First-principles data

Formula & Symmetry & System & Method & Result \\
\hline
Hf$_{2}$CuGe & - & (010) surface slab, around 8 Å in thickness, indices relative to the ordered structure's axes, outermost Cu exchanged for Ni & DFT (PBEsol) & average nearest-neighbor distance 2.495 Å; out-of-plane distance between the outermost atoms 6.009 Å; distance from a substituted site to the nearest host atom in the film 2.431 Å \\
AgAl & P2$_{1}$/m & (001)-oriented surface, film thickness 13.3 Å & r2SCAN meta-GGA & average nearest-neighbor distance 2.678 Å; slab thickness between the outermost nuclei 11.60 Å; min. internuclear distance 2.614 Å \\
AgInSe$_{2}$ & Pna2$_{1}$ & (010)-oriented surface, film thickness 17.1 Å & HSE06 hybrid DFT & average nearest-neighbor distance 2.585 Å; slab thickness between the outermost nuclei 15.97 Å; min. internuclear distance 2.471 Å \\
CrPdP & P-62m & (10-10) surface, 5.5 Å film & DFT (PBEsol) & average nearest-neighbor distance 2.366 Å; slab thickness between the outermost nuclei 3.995 Å; min. internuclear distance 2.342 Å \\
Hf$_{2}$NbSnS$_{8}$ & P2/m & two-dimensional structure, 1L & r2SCAN+D3(BJ) & average nearest-neighbor distance 2.509 Å; out-of-plane distance between the outermost atoms 3.086 Å; a-axis lattice constant 3.565 Å; cell parameter along the b axis 12.54 Å \\
Mg$_{2}$Ge & P$\bar{6}$2m & (10$\bar{1}$0)-oriented surface, film thickness 18.5 Å & r2SCAN meta-GGA & average nearest-neighbor distance 2.718 Å; slab thickness between the outermost nuclei 16.78 Å; min. internuclear distance 2.584 Å \\
InAlTe2 & R3m & (11-20) surface, 4.1 Å film & r2SCAN meta-GGA & average nearest-neighbor distance 2.829 Å; slab thickness between the outermost nuclei 2.568 Å; min. internuclear distance 2.669 Å \\
Cu$_{3}$Sn & P6$_{3}$/mmc & (0001)-oriented surface, film thickness 4.2 Å & r2SCAN meta-GGA & average nearest-neighbor distance 2.587 Å; slab thickness between the outermost nuclei 2.475 Å; min. internuclear distance 2.525 Å \\
Ca$_{2}$RhAl$_{3}$ & P6$_{3}$/mmc & (10$\bar{1}$0)-oriented surface, film thickness 9.6 Å & r2SCAN meta-GGA & average nearest-neighbor distance 2.784 Å; slab thickness between the outermost nuclei 8.132 Å; min. internuclear distance 2.610 Å \\
TiMo$_{4}$ & R$\bar{3}$m & (0001)-oriented surface, film thickness 4.5 Å & r2SCAN meta-GGA & average nearest-neighbor distance 2.429 Å; slab thickness between the outermost nuclei 3.100 Å; min. internuclear distance 2.364 Å \\
Ta$_{8}$Mo & I4/mmm & (100)-oriented surface, film thickness 14.7 Å & r2SCAN meta-GGA & average nearest-neighbor distance 2.763 Å; slab thickness between the outermost nuclei 12.83 Å; min. internuclear distance 2.666 Å \\
Ba2NbN3 & C2/c & (001) surface, 19.7 Å film & HSE06 hybrid DFT & average nearest-neighbor distance 2.182 Å; slab thickness between the outermost nuclei 18.21 Å; min. internuclear distance 1.849 Å \\
Y$_{3}$NbRu$_{4}$ & P4/mmm & (110)-oriented surface, film thickness 4.6 Å & r2SCAN meta-GGA & average nearest-neighbor distance 2.533 Å; slab thickness between the outermost nuclei 3.409 Å; min. internuclear distance 2.423 Å \\
SrNi4Sn2 & I4/mcm & (101) surface, 5.5 Å film & r2SCAN meta-GGA & average nearest-neighbor distance 2.499 Å; slab thickness between the outermost nuclei 4.450 Å; min. internuclear distance 2.301 Å \\
In$_{3}$BiTe & P2$_{1}$/m & (010)-oriented surface, film thickness 7.1 Å & DFT (PBEsol) & average nearest-neighbor distance 2.941 Å; slab thickness between the outermost nuclei 5.082 Å; min. internuclear distance 2.826 Å \\
Sc2BiSbO8 & Cmmm & (010) surface, 6.9 Å film & HSE06 hybrid DFT & average nearest-neighbor distance 2.009 Å; slab thickness between the outermost nuclei 6.340 Å; min. internuclear distance 1.967 Å \\
VMo & Fd$\bar{3}$m & (110)-oriented surface, film thickness 17.2 Å & r2SCAN meta-GGA & average nearest-neighbor distance 2.616 Å; slab thickness between the outermost nuclei 15.04 Å; min. internuclear distance 2.577 Å \\
Ru3B & Cmcm & (110) surface, 10.6 Å film & r2SCAN meta-GGA & average nearest-neighbor distance 2.105 Å; slab thickness between the outermost nuclei 9.676 Å; min. internuclear distance 2.021 Å \\
Ni$_{2}$AuCu$_{8}$ & - & (001) surface slab, around 11 Å in thickness, indices relative to the ordered structure's axes, outermost Cu exchanged for Ag & DFT (PBEsol) & average nearest-neighbor distance 2.467 Å; out-of-plane distance between the outermost atoms 10.99 Å; distance from a substituted site to the nearest host atom in the film 2.646 Å \\
Sb3Te2 & R-3m & (11-20) surface, 10.5 Å film & r2SCAN meta-GGA & average nearest-neighbor distance 2.884 Å; slab thickness between the outermost nuclei 8.422 Å; min. internuclear distance 2.752 Å \\
Ir$_{8}$Cu & I4/mmm & (110)-oriented surface, film thickness 17.2 Å & r2SCAN meta-GGA & average nearest-neighbor distance 2.649 Å; slab thickness between the outermost nuclei 15.12 Å; min. internuclear distance 2.609 Å \\
ZrIrCoZn & F-43m & (110) surface, 10.8 Å film & r2SCAN meta-GGA & average nearest-neighbor distance 2.585 Å; slab thickness between the outermost nuclei 9.036 Å; min. internuclear distance 2.466 Å \\
MgPtIn & I4mm & (110)-oriented surface, film thickness 14.7 Å & r2SCAN meta-GGA & average nearest-neighbor distance 2.772 Å; slab thickness between the outermost nuclei 12.57 Å; min. internuclear distance 2.676 Å \\
Hf$_{2}$VC$_{3}$ & I4/mmm & (110)-oriented surface, film thickness 4.5 Å & r2SCAN meta-GGA & average nearest-neighbor distance 2.093 Å; slab thickness between the outermost nuclei 2.244 Å; min. internuclear distance 1.925 Å \\
AgC2S2O6F6 & P-1 & sheet, 2 layers & r2SCAN+D3(BJ) & average nearest-neighbor distance 1.437 Å; out-of-plane distance between the outermost atoms 18.96 Å; average interlayer spacing 10.69 Å \\
MgScNi & P4/mmm & (110)-oriented surface, film thickness 9.0 Å & r2SCAN meta-GGA & average nearest-neighbor distance 2.637 Å; slab thickness between the outermost nuclei 6.959 Å; min. internuclear distance 2.447 Å \\
Ta$_{6}$RhPt$_{5}$ & Immm & (001)-oriented surface, film thickness 11.8 Å & r2SCAN meta-GGA & average nearest-neighbor distance 2.772 Å; slab thickness between the outermost nuclei 9.903 Å; min. internuclear distance 2.741 Å \\
Mg$_{5}$Y & - & (101) surface slab, thickness ≈ 13 Å, indexed as {301} in the underlying tetragonal cell, Cd substituted for the outermost Mg & DFT (PBEsol) & average nearest-neighbor distance 3.038 Å; out-of-plane distance between the outermost atoms 11.63 Å; distance from a substituted site to the nearest host atom in the film 2.880 Å \\
VB & I4$_{1}$/amd & (110)-oriented surface, film thickness 6.3 Å & r2SCAN meta-GGA & average nearest-neighbor distance 1.975 Å; slab thickness between the outermost nuclei 5.170 Å; min. internuclear distance 1.753 Å \\
Pt$_{3}$Cu & P4/mmm & (110)-oriented surface, film thickness 9.7 Å & r2SCAN meta-GGA & average nearest-neighbor distance 2.651 Å; slab thickness between the outermost nuclei 7.678 Å; min. internuclear distance 2.609 Å \\
Ta$_{4}$NbC$_{5}$ & I4/m & (001)-oriented surface, film thickness 6.7 Å & r2SCAN meta-GGA & average nearest-neighbor distance 2.156 Å; slab thickness between the outermost nuclei 4.690 Å; min. internuclear distance 2.079 Å \\
Ca$_{2}$PtAs$_{2}$ & - & (001) surface slab, around 10 Å in thickness, indices relative to the ordered structure's axes, outermost As exchanged for Bi & DFT (PBEsol) & average nearest-neighbor distance 2.754 Å; out-of-plane distance between the outermost atoms 8.900 Å; distance from a substituted site to the nearest host atom in the film 2.775 Å \\